Cr3AlO4Cl4, 2D slab
functional: hybrid DFT (HSE06)
remark: doubtful
ionisation energy: 7.7 eV

TaHf5CN5 [#156], neutral vacant nitrogen site (Va_{N}) (site 1 of 5), 36 atoms per supercell
functional: DFT (r2SCAN)
DOS within ~0.4 eV of E_F: 0.281 states/eV per atom

Sc2AlAs3 [Immm], (001) surface, 17.2 Å film
functional: DFT (PBEsol)
DOS within ~0.2 eV of E_F: 0.187 states/eV per atom

ZrNbC2 [#166], tungsten on the niobium site (W_{Nb}), 1-in-7 replacement
functional: vdW-DF-cx
remark: doubtful: it includes the strain energy of another functional's geometry
substitutional energy: 1.3 eV

Cd2AsBr [#156]
functional: DFT (PBE)
DOS within ~0.2 eV of E_F: 0.136 states/eV per atom

KScHfSnO6 [#6]
functional: PW91
electron effective mass m*: 0.46 m_0

MgCu2-type ZrW2
functional: DFT (r2SCAN)
a-axis lattice constant: 7.636 Å
expt.: a = 7.61 Å (C15 (Cu2Mg type))

t-zirconia(100) surface, 9.0 Å thick
functional: DFT (PBE)
remark: doubtful: it includes the strain energy of another functional's geometry
surface energy σ: 1.4 J m⁻²
expt.: ZrO2 (tetragonal, P42/nmc): mean surface energy 0.9 J/m² (nanostructure, surface enthalpy, nanocrystalline samples, area from XRD crystallite size, oxide melt solution calorimetry)

fcc titanium(110) surface, 8.6 Å thick
functional: PET-OMat-S (machine-learned potential)
surface energy σ: 1.8 J m⁻²
expt.: Ti (phase not stated): mean surface energy 1.69 J/m² (solid-vapor, at the melting point)

InAl2Sb3 [#156]
functional: DFT (PBEsol)
calculated minimum vertical band gap: 0.653 eV

AlCl3, sheet
functional: DFT (PBE)
ionisation energy: 8.0 eV

WTiMo2Te8 [#6], 2D slab, 2 layers thick
functional: vdW-DF2
DOS within ~0.2 eV of E_F: 0.414 states/eV per atom

AlGaBP3 [Pm]
functional: RPBE
remark: doubtful: it includes the strain energy of another functional's geometry
alloy formation enthalpy from the Pm parent compounds Ga2BP3 and Al2BP3: 1.556 meV/atom

HfTaSe4, Bi substituting for Se (next to 2 Hf and 1 Ta) in a sheet, 4.17% Bi
functional: DFT (PBE)
DOS within ~0.4 eV of E_F: 0.353 states/eV per atom

Fe4Ni [#87]
functional: EAM (force field)
modulus of rigidity (Hill average): 84.89 GPa
Young's modulus (Voigt–Reuss–Hill average): 224.7 GPa
elastic stiffness c11: 310.9 GPa
elastic stiffness c12: 109.2 GPa
elastic stiffness c13: 201.5 GPa
elastic stiffness c33: 289.6 GPa

SiGe(11-20) surface [#156], hydrogen-terminated film, 6.0 Å thick
functional: DFT (PBE)
distance between the slab's top and bottom atomic planes, not counting H: 3.922 Å
minimum pair distance r_min (H atoms omitted): 2.352 Å

ZnCdHg2S4 [#111]
functional: DFT (PBE)
D_calc: 5.905 g/cc
average nearest-neighbor distance: 2.454 Å
a-axis lattice constant: 5.834 Å
c: 5.843 Å
mean interatomic distance between mercury and its 4 nearest neighbouring atoms: 2.592 Å
mean interatomic distance between zinc and its 4 nearest neighbouring atoms: 2.378 Å

Pd2GeSi [Pmn21]
functional: DFT (PBEsol)
DOS within ~0.2 eV of E_F: 0.251 states/eV per atom

CsCl-type CoTi(110) surface, 12.7 Å thick
functional: DFT (PBE)
net magnetic moment μ: 0.2 μB per atom

wurtzite zinc sulfide(10-10) surface [#186], 10.0 Å thick
functional: LAK
ionisation energy: 6.4 eV
expt.: ZnS (phase not stated): ionisation energy 7.5 eV

GaAl2P3 [P3m1], (11-20) surface, 3.9 Å film
functional: DFT (PBEsol)
ionisation energy: 5.9 eV

antimony sulfoiodide [#62], selenium on the iodine site (Se_{I}), 1-in-8 replacement
functional: DFT (LDA)
remark: doubtful
total spin magnetic moment of the cell: 0.453 μB
largest local magnetic moment (spin contribution): 0.218 μB

MnFe2Al [I4/mmm], Cu substituting for Mn, 1 in 8
functional: DFT (PBEsol)
remark: doubtful: the moment doesn't fit the electron count, so bands are partly filled on this k-mesh
total spin magnetic moment of the cell: 2.889 μB
largest local magnetic moment (spin contribution): 2.212 μB

6H-silicon carbide, aluminum on the silicon site (Al_{Si}) (site 2 of 3), 1-in-24 replacement
functional: MACE-MPA-0+D3(BJ) (machine-learned potential)
substitutional energy: 0.8 eV

Hf2S [P63/mmc], neutral S vacancy, 24-atom cell
functional: DFT (PBEsol)
mean outward NN displacement Δr around the defect: -0.085 Å
maximum host-atom displacement: 0.086 Å

RuNiAl2 [P4/mmm], neutral Ni-on-Al antisite, 32-atom cell, from the pure elements
functional: DFT (PBEsol)
formation enthalpy: 1.7 eV

CaMg4Y [#216], cadmium on the magnesium site (Cd_{Mg}), 1-in-16 replacement
functional: optB88-vdW
remark: doubtful: it includes the strain energy of another functional's geometry
substitutional energy: -0.6 eV

HfZrTi2O8 [#6]
functional: DFT (PBEsol)
maximum phonon frequency at Γ (simulation cell): 972.9 cm⁻¹
alloy formation enthalpy from the Pmc21 parent compounds HfTiO4 and ZrTiO4: 0.160 meV/atom

Zr2CO [R-3m], (10-10) surface, 5.7 Å film
functional: SevenNet-0 (machine-learned potential)
surface energy σ: 2.1 J m⁻²

alpha-SnO [P4/nmm], sheet, 5 layers
functional: PBE+D3(BJ)
ionisation energy: 4.2 eV
expt.: SnO (P4/nmm): ionisation energy 4.65 eV (film, p-type, measured in air, photoelectron spectroscopy in air)

GaAlP2(11-20) surface [#156], 5.8 Å thick
functional: DFT (PBEsol)
surface energy σ: 0.9 J m⁻²

YBiGa2O6 [#146]
functional: DFT (PBE)
alloy formation enthalpy from the R3c parent compounds BiGaO3 and YGaO3: 12.66 meV/atom
hole conductivity effective mass (directional harmonic mean): 1.931 m_0